single Ru atom adsorbed on Cu(100) with 1/4 of the top-layer Cu atoms replaced by Ru; transition-state theory on RPBE with PBEsol's prefactor (remark: not checked against measurements; the slab's magnetism may be an artefact; the added element's arrangement is assumed; the prefactor is assumed, and may be tenfold off); rate constant k_ex(25 °C) per path for exchange with a surface atom 2.5e+06 s⁻¹; rate constant k_ex(100 °C) per path for exchange with a surface atom 4.6e+07 s⁻¹; rate constant k_ex(250 °C) per path for exchange with a surface atom 1.3e+09 s⁻¹; rate constant k_ex(400 °C) per path for exchange with a surface atom 7.9e+09 s⁻¹